DFT results

* SiO₂-covered Si₃N₄ (model 2), N atom (bonded to 2 Si at 1.62 to 1.63 Å with an angle of 127°; 0.0 Å from the defect's centre; 5.1 Å into the amorphous Si3N4 from the interface) at an N dangling bond (backed by two Si) (charge -1; 5.1 Å into the amorphous Si3N4 from the interface) in a stack: r2SCAN ΔSCF on HSE06 geometries (remark: atoms' shifts narrowly missed their lab check; one small model of the interface) defect-induced shift in the N 1s binding energy of the same atom -2.93 eV
* SiO₂/Al₀.₂₅Ga₀.₇₅N stack with interfaces on the polar Al₀.₂₅Ga₀.₇₅N faces, N atom (bonded to 4 Al at 1.90 to 1.92 Å; 3.3 Å into the Al0.25Ga0.75N from the interface at the N face (000-1) of Al0.25Ga0.75N) in a stack: HSE06 ΔSCF (remark: atoms' shifts narrowly missed their lab check; one small model of the interface) N 1s chemical shift from the average binding energy in the bulk-like region of the Al₀.₂₅Ga₀.₇₅N 0.02 eV
* 4H-SiC [P6₃mc, No. 186], As_Si-Nᵢ, 4H polytype, charge 0, on the Si site with 4 C at 1.89 to 1.90 Å, atom: N with 1 C at 1.42 Å and 3 Si at 1.65 to 2.02 Å, part of the defect: PBEsol ΔSCF on r2SCAN geometries (remark: such values missed their lab check) ΔE_B(N 1s) relative to N_C (q = +1) -2.30 eV
* SiO₂(101) (α-cristobalite, single SiOH: 4.9 nm⁻²), N atom (in C8H20MoN3; bonded to 2 H and Mo; accepting an H bond from O) of the adsorbed product of the step O-Mo(NtBu)2(NMe2)* + NH3 → O-Mo(NtBu)2(NH2)* + HNMe2 (earlier: Mo(NtBu)2(NMe2)2 binds at O-H and loses NMe2 as HNMe2), adsorbed at a surface density of 0.61 × 10¹⁴ per cm²: HSE06 ΔSCF on r2SCAN+rVV10 geometries (remark: not checked against measurements; the product may have lower forms) nitrogen 1s core-electron binding energy shift (ΔCEBE) from N bonded to 3 H in gaseous NH₃ -1.38 eV
* bare monoclinic ZrO2(-111), N atom (in H6NSi2; bonded to 2 Si, and to Zr of the surface) of reacted trisilylamine (split into SiH3 (on O) and H6NSi2 (on Zr)), coverage 0.75 per nm²: r2SCAN ΔSCF on r2SCAN+rVV10 geometries (remark: not checked against measurements; other products may be lower) nitrogen 1s core-electron binding energy shift (ΔCEBE) from N bonded to 3 Si in gaseous SiH₃(NSi₂H₆) -2.18 eV, initial-state component of the N 1s binding energy shift with respect to N coordinated by 3 Si atoms in gaseous SiH₃(NSi₂H₆) -0.53 eV, final-state contribution to the N 1s core-level shift relative to N bonded to 3 Si in gas-phase SiH₃(NSi₂H₆) -1.65 eV
* (2×1)-reconstructed Si₀.₅Ge₀.₅(100) with each dimer atom capped by a single H, N atom (in C6H18N3Zr; bonded to 2 C and Zr; one of 3 alike) of the adsorbed product of the step Si-H* + Zr(NMe2)4 → Si-Zr(NMe2)3* + HNMe2, adsorbed at a surface density of 0.82 × 10¹⁴ per cm²: r2SCAN ΔSCF on r2SCAN+rVV10 geometries (remark: not checked against measurements; one random arrangement of the alloy; the product may have lower forms) core-level shift (CLS) of N 1s relative to N with 2 C and one Zr as bonded neighbours in the isolated Zr(NMe2)4 molecule 0.01 eV, ΔE_B(N 1s), initial-state part (vs. N bound to 2 C and Zr in gas-phase Zr(NMe2)4) 1.34 eV, final-state (screening) part of the N 1s shift (relative to N bonded to 2 C and Zr in gaseous Zr(NMe2)4) -1.33 eV
* amorphous Al2O3 with 7.2 OH per nm², N atom (bonded to N and C, and to Al of the surface) of intact adsorbed benzotriazole, coverage 0.90 per nm²: HSE06 ΔSCF on r2SCAN+rVV10 geometries (remark: not checked against measurements; one small patch, and a learned potential made the glass; the surface is metastable, as it has a lower form) core-level N 1s binding-energy shift (relative to N bonded to N and C in gaseous benzotriazole) 0.28 eV
* wurtzite GaN, Si_Ga-Fᵢ, charge 0, atom: N with 1 Si at 1.83 Å, 3 Ga at 1.95 to 2.09 Å and 1 F at 2.30 Å, 1.8 Å from the defect: PBEsol ΔSCF on r2SCAN geometries (remark: such values missed their lab check) N 1s XPS chemical shift relative to the defect-free host 0.05 eV